Task: estimate the r2SCAN result for Sc2RuAu intermetallic in No. 123.
Answer: 450 nm reflectance 43 %, 550 nm reflectance 39 %, 633 nm reflectance 49 % and 650 nm reflectance 51 %

Task: estimate the r2SCAN result for Zr5Ni intermetallic in No. 123.
Answer: minimum zirconium–nickel bond distance d_min 2.78 Å and shortest Zr–Zr bond length 3.16 Å